Computed values

* gas-phase reaction BHBr2 → BBr2 + H: r²SCAN+rVV10//PBE0-D3(BJ) (remark: not checked against measurements) reaction enthalpy at 298 K 409.1 kJ mol⁻¹
* gas-phase reaction Ir(MeCp)(C2H4)2 + NH3 → Ir(NH2)(C2H4)2 + MeCpH: CCSD(T)//PBE0-D3(BJ) (remark: not checked against measurements) reaction enthalpy at 298 K 225.1 kJ mol⁻¹
* gas-phase reaction Al(CH3CH(CH2)CH3)2(hfac) → Al(CH3CH(CH2)CH3)2 + hfac, hfac: hexafluoroacetylacetonate: r²SCAN-D4//PBE0-D3(BJ) (remark: not checked against measurements) reaction enthalpy at 298 K 571.5 kJ mol⁻¹
* gas-phase reaction RuO4 + SiF(OH)(OSiH3)2 → RuO3(OSiF(OSiH3)2)(OH), second reactant: a molecular model of a silanol beside a fluoride; surface modeled: silica: PW6B95-D3(BJ)//ωB97X-D3(BJ) (remark: not checked against measurements; a species has a lower, rearranged form) enthalpy of reaction at 298 K 96.6 kJ mol⁻¹
* gas-phase reaction Al(N(CH3)2)2Cp → Al(CH3NCH2)Cp + HN(CH3)2: ωB97M-V//PBE0-D3(BJ) (remark: not checked against measurements) reaction enthalpy at 298 K 245.6 kJ mol⁻¹
* the gas-phase reaction Ru(cymene) + Si(OH)4 → RuH(OSi(OH)3)(cymene), second reactant: a molecular model of a silanol, in a model with no Si-H; surface modeled: silica; cymene: p-cymene: r²SCAN-D4//ωB97X-D3(BJ) (ωB97X-V for some structures) (remark: not checked against measurements) enthalpy of reaction at 298 K -210.3 kJ mol⁻¹
* gas-phase reaction Fe(hfac)3 + H2O → Fe(OH)(hfac)2 + Hhfac, hfac: hexafluoroacetylacetonato: r²SCAN-D4//PBE0-D3(BJ) (remark: not checked against measurements; a ground state's spin is unsure) reaction enthalpy at 298 K 73.7 kJ mol⁻¹
* ligand-exchange pathway from TiCl4 + AlH(CH3)2 to TiHCl3 + Al(CH3)2Cl in the gas phase: ωB97M-V//ωB97X-D3(BJ) (remark: not checked against measurements) enthalpy of reaction at 298 K -12.2 kJ mol⁻¹, Gibbs free energy of the products relative to the reactants at 100 °C and 1 bar -18.4 kJ mol⁻¹, Gibbs free energy of the products relative to the reactants at 200 °C and 1 bar -20.1 kJ mol⁻¹, Gibbs free energy of the products relative to the reactants at 300 °C and 1 bar -21.8 kJ mol⁻¹, Gibbs free energy of the products relative to the reactants at 400 °C and 1 bar -23.5 kJ mol⁻¹
* gas-phase reaction Al(C2H5)Br2 → AlHBr2 + C2H4: optB88-vdW//PBE0-D3(BJ) (remark: the same calculation in ωB97M-V missed its lab check) reaction enthalpy at 298 K 120.4 kJ mol⁻¹
* gas-phase oxidative addition Ru(acac)2(CO) + NH3 → RuH(acac)2(NH2)(CO), acac: acetylacetonate: PBE0-D3(BJ)//ωB97X-D3(BJ) (remark: the same calculation in ωB97M-V missed its lab check on transition metals' reaction enthalpies; a species has a lower, rearranged form; the path may end in a higher isomer of the product) enthalpy of reaction at 298 K 117.4 kJ mol⁻¹
* vapor-phase SiF2 insertion into a bond of AlH(CH3)2 producing Al(SiHF2)(CH3)2: PW6B95-D3(BJ)//ωB97X-D3(BJ) enthalpy of reaction at 298 K -119.0 kJ mol⁻¹
* gas-phase reaction B(OtBu)3 + H2O → B(OH)(OtBu)2 + tBuOH: ωB97M-V//PBE0-D3(BJ) (remark: not checked against measurements) reaction enthalpy at 298 K 1.9 kJ mol⁻¹, ΔrG (298 K, 1 bar) -11 kJ mol⁻¹, ΔrG (500 K, 1 bar) -22 kJ mol⁻¹, ΔrG (700 K, 1 bar) -33 kJ mol⁻¹
* gas-phase reaction Al(CH3CH(CH2)CH3)2(iPr-amd) → AlH(CH3CH(CH2)CH3)(iPr-amd) + CH3C(CH2)CH3, iPr-amd: N,N'-diisopropylacetamidinate: ωB97M(2)//PBE0-D3(BJ) (remark: the same calculation in ωB97M-V missed its lab check) reaction enthalpy at 298 K 107.5 kJ mol⁻¹
* silyl-transfer reaction NbF5 + SiHCl3 → Nb(SiCl3)F4 + HF in the gas phase: ωB97M-V//ωB97X-D3(BJ) (remark: not checked against measurements) enthalpy of reaction at 298 K 160.8 kJ mol⁻¹, Gibbs free energy of the products relative to the reactants at 100 °C and 1 bar 165.6 kJ mol⁻¹, Gibbs free energy of the products relative to the reactants at 200 °C and 1 bar 167.6 kJ mol⁻¹, Gibbs free energy of the products relative to the reactants at 300 °C and 1 bar 169.5 kJ mol⁻¹, Gibbs free energy of the products relative to the reactants at 400 °C and 1 bar 171.5 kJ mol⁻¹
* gas-phase reaction La(NMe2)3 + H2O → La(NMe2)2(OH) + HNMe2: CCSD(T)//PBE0-D3(BJ) (remark: not checked against measurements) reaction enthalpy at 298 K -67.0 kJ mol⁻¹
* gas-phase reaction Sc(iPr)3 → ScH(iPr)2 + propene: ωB97M-V//PBE0-D3(BJ) (remark: not checked against measurements) reaction enthalpy at 298 K 96.6 kJ mol⁻¹, ΔrG (298 K, 1 bar) 50 kJ mol⁻¹, ΔrG (500 K, 1 bar) 15 kJ mol⁻¹, ΔrG (700 K, 1 bar) -20 kJ mol⁻¹
* the gas-phase reaction Al(CH3)Cl2 → AlCl + CH3Cl: r²SCAN+rVV10//PBE0-D3(BJ) (remark: not checked against measurements) reaction enthalpy at 298 K 315.2 kJ mol⁻¹
* oxygen atom transfer between Co(CO)2(NO) and N2O to give CoO(CO)2(NO) and N2 in the gas phase: PW6B95-D3(BJ)//ωB97X-D3(BJ) (remark: the same calculation in ωB97M-V missed its lab check on transition metals' reaction enthalpies; spin-contaminated; a species has a lower, rearranged form) enthalpy of reaction at 298 K -81.8 kJ mol⁻¹
* the gas-phase reaction GeMe3(NEtMe) → GeHMe3 + MeN=CHMe: PBE0-D3(BJ) (remark: not checked against measurements) reaction enthalpy at 298 K 87.9 kJ mol⁻¹, ΔS_rxn at 298 K and 1 bar 165 J/(mol K)
* the gas-phase reaction CoCp2 → CoCp + Cp: ωB97M(2)//PBE0-D3(BJ) (remark: not checked against measurements; far from the other functionals; a ground state's spin is unsure) reaction enthalpy at 298 K 456.7 kJ mol⁻¹
* gas-phase reaction Al(CH3CH(CH3)O)Cl2 → AlCl2 + CH3CH(CH3)O: r²SCAN-D4//PBE0-D3(BJ) (remark: not checked against measurements) reaction enthalpy at 298 K 447.4 kJ mol⁻¹
* the gas-phase reaction CH3CHCO → CH2CHCO + H: RPBE//PBE0-D3(BJ) (remark: not checked against measurements) reaction enthalpy at 298 K 345.0 kJ mol⁻¹
* gas-phase reaction SiCl3N(CH3)2 → SiCl3NCH3 + CH3: CCSD(T)//PBE0-D3(BJ) reaction enthalpy at 298 K 366.3 kJ mol⁻¹
* gas-phase oxidative addition CuCp + NH3 → CuH(NH2)Cp: r²SCAN-D4//ωB97X-D3(BJ) (remark: the same calculation in ωB97M-V missed its lab check on transition metals' reaction enthalpies; a species has a lower, rearranged form; a species is a high-lying triplet, not what would really form) enthalpy of reaction at 298 K 70.1 kJ mol⁻¹
* silyl-transfer reaction TiCl4 + Si2Cl6 → Ti(SiCl3)Cl3 + SiCl4 in the gas phase: CCSD(T)//ωB97X-D3(BJ) (remark: not checked against measurements) enthalpy of reaction at 298 K 64.4 kJ mol⁻¹
* gas-phase reaction HfI4 → HfI3 + I: optB88-vdW//PBE0-D3(BJ) (remark: not checked against measurements) reaction enthalpy at 298 K 353.9 kJ mol⁻¹
* gas-phase reaction Hf(OiPr)4 + NH3 → Hf(NH2)(OiPr)3 + iPrOH: ωB97M-V//PBE0-D3(BJ) (remark: not checked against measurements) reaction enthalpy at 298 K 73.5 kJ mol⁻¹, ΔrG (298 K, 1 bar) 64 kJ mol⁻¹, ΔrG (500 K, 1 bar) 54 kJ mol⁻¹, ΔrG (700 K, 1 bar) 44 kJ mol⁻¹
* gas-phase abstraction pathway from WCl6 + CH3 to WCl5 + CH3Cl: PBE0-D3(BJ)//ωB97X-D3(BJ) (remark: the same calculation in ωB97M-V missed its lab check on transition metals' reaction enthalpies; strong spin-orbit coupling is left out) enthalpy of reaction at 298 K -131.6 kJ mol⁻¹
* gas-phase reaction Ru(EtCp)2 + NH3 → Ru(EtCp)(NH2) + EtCpH: ωB97M(2)//PBE0-D3(BJ) (remark: not checked against measurements) reaction enthalpy at 298 K 324.0 kJ mol⁻¹
* gas-phase reaction MoOF4 + Si(OOH)(OSiH3)3 → MoO(OOSi(OSiH3)3)F3 + HF, second reactant: a molecular model of a hydroperoxide; surface modeled: silica: PW6B95-D3(BJ)//ωB97X-D3(BJ) (remark: not checked against measurements; the new group bends back onto the metal, which a surface may not allow) enthalpy of reaction at 298 K -8.7 kJ mol⁻¹
* the gas-phase silylation SnCl4 + SiHCl3 → Sn(SiCl3)Cl3 + HCl: PBE0-D3(BJ)//ωB97X-D3(BJ) (remark: not checked against measurements) enthalpy of reaction at 298 K 39.6 kJ mol⁻¹
* gas-phase reaction Sc(Me-amd)Cp2 → ScCp2 + Me-amd, Me-amd: N,N'-dimethylacetamidinate: r²SCAN+rVV10//PBE0-D3(BJ) (remark: not checked against measurements) reaction enthalpy at 298 K 424.4 kJ mol⁻¹